Simulation summary

Compound  Symmetry  Case  Method  Remark  Result
HfO2(-111) (monoclinic, fluorinated, F coverage 18.3 nm⁻²)  -  F atom (bonded to Mo, and to Hf of the surface) of intact adsorbed MoF6, adsorption density 0.76 nm⁻²  HSE06 ΔSCF on r2SCAN+rVV10 geometries  not checked against measurements; the surface is metastable, as it has a lower form; a bond of the surface opens  F 1s core-electron binding energy shift (ΔCEBE) relative to F bound to Mo in an isolated MoF6 molecule 0.04 eV
bare W(110) slab  -  F atom (bonded to C, and to W of the surface) of intact adsorbed hexafluoroacetylacetone (enol), adsorption density 0.88 nm⁻²  PBEsol ΔSCF on r2SCAN+rVV10 geometries  not checked against measurements  core-level F 1s binding-energy shift (relative to F bonded to C in gaseous Hhfac, a mean over 3 such atoms, after adding the adsorbate-free surface's work function) -2.35 eV
calcium fluoride  Fm-3m, no. 225  fluorine divacancy, charge 0, atom: F with 4 Ca at 2.33 to 2.41 Å, 2.6 Å from the defect  PBEsol ΔSCF on r2SCAN geometries  such values missed their lab check, which had only other elements; less sure, as charge may have moved towards the hole  F 1s core-level shift (CLS) referenced to the ideal bulk crystal -0.24 eV
ZrO2(-111) (monoclinic, clean surface)  -  F atom (bonded to Si, and to Zr of the surface; F-Si 1.67 Å, F-surface Zr 2.35 Å) of intact adsorbed SiF4, adsorption density 0.75 nm⁻²  r2SCAN ΔSCF on r2SCAN+rVV10 geometries  not checked against measurements; at best metastable, as a reacted form is lower  F 1s core-electron binding energy shift (ΔCEBE) relative to F bound to Si in an isolated SiF4 molecule -2.73 eV; initial-state contribution to the fluorine 1s chemical shift from fluorine bonded to silicon in SiF4 vapour -0.61 eV; final-state contribution to the F 1s core-level shift relative to F bonded to Si in gas-phase SiF4 -2.12 eV
OH-terminated amorphous Al2O3 (7.2 OH nm⁻²)  -  F atom (in F5W; bonded to W; accepting 2 H bonds from O; one of 4 alike) of the adsorbed product of the step O-H* + WF6 → O-WF5* + HF, adsorption density 0.90 nm⁻²  PBEsol ΔSCF on r2SCAN+rVV10 geometries  not checked against measurements; one small patch, and a learned potential made the glass; the surface is metastable, as it has a lower form; the product may have lower forms  F 1s core-electron binding energy shift (ΔCEBE) relative to F bound to W in an isolated WF6 molecule -2.43 eV
OH-terminated α-cristobalite SiO2(101) bearing 4.9 single Si–OH groups per square nanometer  -  F atom (in a molecule with no bond to the surface; bonded to C; one of 6 alike) of intact adsorbed hexafluoroacetylacetone (enol), adsorption density 0.61 nm⁻²  r2SCAN ΔSCF on r2SCAN+rVV10 geometries  not checked against measurements  F 1s chemical shift relative to F bonded to C in gas-phase Hhfac, mean over 6 alike atoms 0.01 eV; initial-state part of the F 1s shift (relative to F bonded to C in gaseous Hhfac, a mean over 6 such atoms) 0.54 eV; final-state (screening) part of the F 1s shift (relative to F bonded to C in gaseous Hhfac, a mean over 6 such atoms) -0.53 eV
AlN(0001) with 3/4 ML of F (1 ML = one per top-layer Al atom)  -  F atom (bonded to W; F-W 1.83 Å) of intact adsorbed WF6, adsorption density 1.00 nm⁻²  HSE06 ΔSCF on r2SCAN+rVV10 geometries  not checked against measurements; the slab has an unscreened polarization field; a bond of the surface opens; less sure, as electrons probably drifted into a level that the hole pulls down  F 1s core-electron binding energy shift (ΔCEBE) relative to F bound to W in an isolated WF6 molecule -0.56 eV
bare Al(111) slab  -  F atom (bonded to Al of the surface; one of 2 alike) of reacted NF3 (split into N (on Al) and 3 × F (on Al)), adsorption density 0.91 nm⁻²  r2SCAN ΔSCF on r2SCAN+rVV10 geometries  not checked against measurements; other products may be lower  F 1s binding energy shift relative to F bonded to N in gas-phase NF3 (work function of the adsorbate-free surface added) -6.40 eV; F 1s BE shift, initial-state part (adsorbate-free surface WF added, reference: F bonded to N in gas-phase NF3) -4.14 eV; electronic relaxation part of the work-function-corrected fluorine 1s XPS shift vs. F attached to N in NF3 vapour (Φ of the adsorbate-free surface added) -2.26 eV